Simulation summary

| Compound | Space group | Case | Functional | Remark | Result |
|---|---|---|---|---|---|
| TiAgAl5 | P4/mmm | - | PBEsol+DMFT | - | largest lasting moment of a d shell in the paramagnet 0.156 μB; largest instantaneous moment of a d shell 1.664 μB; mass enhancement of the quasiparticles 1.083 |
| MoMn2Al | Fm-3m | -1.5% biaxial strain in the (001) plane | PBEsol+DMFT | - | largest lasting moment of a d shell in the paramagnet 1.264 μB; largest instantaneous moment of a d shell 2.384 μB; mass enhancement of the quasiparticles 2.467 |
| CsCl-type NiMn | - | - | BLYP | - | net magnetic moment 2.2 μB per atom |
| La₆As₃P | Cm | +1% uniaxial strain along [100] | SevenNet-0 (machine-learned potential) | - | lowest optical phonon at the zone centre (negative if imaginary) 51.84 cm⁻¹ |
| Na2BaSiS4 | I-42m | - | vdW-DF-C09 | - | volume 24 Å³ per atom |
| CH₄ | I-43m | at 1 GPa | DD-r2SCANH | - | calculated band gap 12.7 eV |
| Li₂GaScO₄ | P2/m | - | DFT-HSE06 | - | mean electron effective mass 0.49 electron masses |
| Zr₅S₂Se₆Te₂ | P3m1 | - | r2SCAN+rVV10 | - | elastic constant C33 37.03 GPa; elastic constant C44 10.82 GPa; Poisson's ratio (Hill average) 0.224 |
| K₅PS | P4/mmm | - | SevenNet-l3i5 (machine-learned potential) | - | shear modulus (Hill average) 9.56 GPa; Young's modulus (Hill average) 24.14 GPa; elastic constant C11 31.83 GPa; elastic constant C12 8.39 GPa; elastic constant C13 11.92 GPa; elastic constant C33 24.65 GPa |
| SrAl2Ge2O8 | P-3 | - | DFT-PBEsol | doubtful | hole mass (harmonic mean over directions) 5.682 m_e |
| AgLaZnIn₂ | I4mm | - | AM05 | - | formation energy -0.4 eV per atom |
| YRuIrSi₂ | I-4m2 | - | DFT-PBEsol | - | formation energy -1.1 eV per atom |